Calculated properties

Task: estimate the r2SCAN shifted to the HSE06 gap result for Ba2YPaO6 [#12].
Answer: static refractive index n(0) 1.93, high-frequency relative permittivity 3.72, index of refraction at 589 nm 1.96, birefringence Δn at long wavelengths 0.020, birefringence at a wavelength of 589 nm 0.022 and Abbe number V_d 46

Q: What does r2SCAN+rVV10 give for Bi5Se8 [F-43m]?
A: The Fermi-level DOS projected onto Bi 6s orbitals (per eV per Bi atom) is 0.23, the Fermi-level DOS projected onto Bi 6p orbitals (per eV per Bi atom) is 0.043 and the Fermi-level DOS projected onto Se 4p orbitals (per eV per Se atom) is 0.78.

Task: estimate the r2SCAN result for Ba3Ga3N5 [#2].
Answer: r2SCAN band gap without spin-orbit coupling 1.68 eV

Q: What does r2SCAN+rVV10 give for Na2CeN2 [#164]?
A: The electron effective mass m* is 12.00 m0.

Task: estimate the r2SCAN result for SrZn11Al [#12].
Answer: bulk elastic modulus 76 GPa

Q: What does r2SCAN give for Ca6As2ON [#123]?
A: The rigidity modulus is 45.2 GPa, the tensile modulus is 109 GPa, the ν is 0.21, the calculated density is 3.35 g/cc, the modulus of hydrostatic compression is 62.7 GPa and the elastic anisotropy index Aᵁ is 0.00.

Q: What does r2SCAN+U give for CaMn2Si4O12 [#1]?
A: The magnetic moment per atom is 0.00 μB/atom.

Q: What does r2SCAN+U shifted to the HSE06 gap give for InVMo2O8 [#164]?
A: The optical absorption edge at 1 μm⁻¹ (direct transitions only) is 2.80 eV, the calculated absorption onset relative to the band gap is 0.05 eV, the optical absorption edge at 10 μm⁻¹ (direct transitions only) is 3.85 eV, the coefficient of direct absorption for 589 nm light is 0.00 per μm and the ideal solar cell efficiency η (thickness L = 0.5 μm, direct absorption) is 3.8 %.

Q: What does r2SCAN give for KAl2O2(PO4) [#15]?
A: The cell volume per atom is 12.6 Å^3/atom.

Task: estimate the r2SCAN result for Fe2TaSi [#63].
Answer: ω_p 2.48 eV, rms band velocity at the Fermi level 2.21 ×10⁵ m/s, interconnect figure of merit ρλ 19.8 ×10⁻¹⁶ Ω m², lowest plasma frequency ω_p 1.89 eV, maximum plasma frequency 2.76 eV and best-axis ρλ 16.5 ×10⁻¹⁶ Ω m²

Q: What does r2SCAN give for Zr2Rh3Cu [#164]?
A: The C_abs/V of a small sphere in water (400–700 nm) is 11 μm²/μm³ and the C_abs/V of a small sphere in water (700–1350 nm) is 5.2 μm²/μm³.

Q: What does r2SCAN give for Co4Ir [#74]?
A: The relative change in magnetic moment per unit volumetric strain, (dM/M)/(dV/V) is 0.43 and the modulus of hydrostatic compression is 244 GPa.

Task: estimate the r2SCAN result for FeSbSe [#14].
Answer: principal EFG component V_zz at the Fe site -4.82 ×10²¹ V/m², asymmetry parameter η of the Fe EFG tensor 0.21, principal EFG component V_zz at the Sb site 34.1 ×10²¹ V/m², asymmetry parameter η of the Sb EFG tensor 0.28, abs(C_Q) for Sb 448 MHz and Sb NQR frequency ν_NQR (highest line) 132 MHz

Q: What does r2SCAN give for Mg2ScNb3N6 [#12]?
A: The elastic tensor component C46 is 33.5 GPa.

Task: estimate the r2SCAN shifted to the HSE06 gap result for ordered Na0.5Li0.5GeF3 [#15].
Answer: static refractive index n(0) 1.55, high-frequency relative permittivity 2.39, index of refraction at 589 nm 1.57, birefringence Δn at long wavelengths 0.083, birefringence at a wavelength of 589 nm 0.100 and Abbe number V_d 28

Task: estimate the r2SCAN result for Li4PdCd [#63].
Answer: C_abs/V of a small sphere in water (400–700 nm) 33 μm²/μm³ and C_abs/V of a small sphere in water (700–1350 nm) 2.8 μm²/μm³